With r2SCAN meta-GGA, we obtain for SrPd (P63/mmc) a unscreened plasma energy of free electrons of 3.16 eV, a least unscreened plasma energy over polarisations of 2.51 eV, a lowest plasmon of 5.99 eV, a sunlight absorbed by an opaque piece of 51 %, a daylight through a 10 nm film of 44 % and a width of hyperbolic range of 0.00 eV.
With r2SCAN meta-GGA, we obtain for SnIrY (Pnma) a unscreened plasma energy of free electrons of 3.94 eV, a least unscreened plasma energy over polarisations of 3.03 eV, a lowest plasmon of 15.60 eV, a sunlight absorbed by an opaque piece of 45 %, a daylight through a 10 nm film of 32 % and a width of hyperbolic range of 0.00 eV.